| Compound | Space group | Case | Functional | Remark | Surface formation energy [J/m²] |
|---|---|---|---|---|---|
| Li₂NbBiO₆ | R3̄, #148 | (112̄0) slab, film thickness 10.4 Å | GGA-PBEsol | - | 1.02 |
| PtTe | R3̄m, #166 | (112̄0) slab, film thickness 7.9 Å | GGA-PBEsol | doubtful: it includes the strain energy of another functional's geometry | 0.94 |
| chalcopyrite CuInSe2 | I-42d | (110) surface, 8.3 Å film | SevenNet-l3i5 (machine-learned potential) | - | 0.31 |
| HgS | P6₃mc, #186 | (101̄0) slab, film thickness 10.8 Å | LDA | doubtful: it includes the strain energy of another functional's geometry | 0.58 |
| Sn₃SeTe₂ | P3̄m1, #164 | (101̄0) slab, film thickness 11.3 Å | SevenNet-0 (machine-learned potential) | - | 0.21 |
| YSc | P6̄m2, #187 | (112̄0) slab, film thickness 13.8 Å | GGA-PBEsol | - | 1.17 |
| HfSiO₄ | Cmmm, #65 | (010) slab, film thickness 9.8 Å | LDA | doubtful: it includes the strain energy of another functional's geometry | 1.75 |
| InGaNAs | P3m1, #156 | (112̄0) slab, film thickness 7.5 Å | PET-MAD-S 1.6 (machine-learned potential) | - | 0.55 |
| BeZn₃S₃Se | R3m, #160 | (112̄0) slab, film thickness 5.6 Å | PET-MAD-S 1.6 (machine-learned potential) | - | 0.49 |
| PtGa₄ | Ccce, #68 | (110) slab, film thickness 7.6 Å | PET-OMat-S (machine-learned potential) | - | 0.61 |
| cuprite-type Ag₂O | - | (111) slab, film thickness 11.1 Å | r²SCAN | - | 0.65 |
| Cu3In2AlO6 | C2/m | (100) surface, 15.2 Å film | r2SCAN+rVV10 | doubtful: it includes the strain energy of another functional's geometry | 1.54 |
| Mo3InTe3 | P63/m | (0001) surface, 4.6 Å film | GGA-PBE | - | 0.75 |
| ScSn₃ | P6₃/mmc, #194 | (0001) slab, film thickness 8.4 Å | vdW-DF-cx | doubtful: it includes the strain energy of another functional's geometry | 0.61 |
| W2MoSi6 | Immm | (001) surface, 19.4 Å film | GGA-PBE | - | 2.67 |
| L12 ScAl₃ | - | (111) slab, film thickness 14.1 Å | PET-OMat-S (machine-learned potential) | - | 1.13 |
| La₂IrAgSb₂ | R3m, #160 | (112̄0) slab, film thickness 7.1 Å | GGA-PBEsol | doubtful: it includes the strain energy of another functional's geometry | 0.96 |
| rutile GeO₂ | P4₂/mnm, #136 | (001) slab, film thickness 7.2 Å | MACE-MPA-0+D3(BJ) (machine-learned potential) | - | 2.29 |
| PbSnSTe | R3m, #160 | (112̄0) slab, film thickness 8.6 Å | WC | - | 0.36 |
| LaAlO₃ | I4/mcm, #140 | (100) slab, film thickness 10.8 Å | WC | doubtful: it includes the strain energy of another functional's geometry | 1.61 |
| Si₂As₂O | Cmc2₁, #36 | (010) slab, film thickness 9.5 Å | GGA-PBEsol | - | 0.61 |
| GaSb | - | (110) slab, film thickness 13.2 Å | LDA | doubtful: it includes the strain energy of another functional's geometry | 0.66 |
| BaCuCoAs₂ | I4̄m2, #119 | (100) slab, film thickness 4.1 Å | GGA-PBE | - | 0.57 |
| L12 AlFe₃ | - | (111) slab, film thickness 8.3 Å | MEAM (force field) | - | 1.87 |
| CoAl₂ | P2/m, #10 | (001) slab, film thickness 19.0 Å | GGA-PBE | - | 1.64 |
| Al₃SbAs₂ | P3m1, #156 | (112̄0) slab, film thickness 8.3 Å | WC | doubtful: it includes the strain energy of another functional's geometry | 0.70 |
| Nb₂TiC₃ | Immm, #71 | (010) slab, film thickness 8.9 Å | GGA-PBE | - | 1.42 |
| TiPdGe | P6̄2m, #189 | (101̄0) slab, film thickness 18.9 Å | GGA-PBE | doubtful: it includes the strain energy of another functional's geometry | 1.50 |
| ordered NiGe₀.₅Si₀.₅ | Pmc2₁, #26 | (010) slab, film thickness 5.6 Å | LDA | - | 2.35 |
| tetragonal zircon BiVO₄ | I4₁/amd, #141 | (110) slab, film thickness 5.2 Å | GGA-PBE | - | 0.37 |
| SnP | I4mm, #107 | (110) slab, film thickness 13.5 Å | LDA | doubtful: it includes the strain energy of another functional's geometry | 0.66 |
| ordered In₀.₄Ga₀.₆P | R3m, #160 | (112̄0) slab, film thickness 4.0 Å | PET-OMat-S (machine-learned potential) | - | 0.49 |